Calculated properties

intermediate minimum along the reaction coordinate for Al–N scission by HCl in the water-solvated AlN model cluster Al(OH)F(H2O)-NHAl(OH)2(H2O), 3 further explicit waters, etchant at 1 mol/L, its parts already together, a path on which the metal first binds the new group; at this point: with the bond whole and a new group other than water on the metal; B3LYP-D4/C-PCM; Al-N distance (bond to the leaving group) 1.999 Å; Al-Cl distance (new bond) 2.351 Å; angle between the new bond and the bond to the leaving group 92 degrees
an intermediate of the gas-phase ligand exchange Hf(N(CH3)2)3Cp + AlH3 → HfH(N(CH3)2)2Cp + AlH2(N(CH3)2), singlet, with both the old and the new bonds; ωB97X-D3(BJ); Al-N distance (bond that the reaction forms) 1.92 Å; Al-N Mayer bond order (bond that the reaction forms) 0.66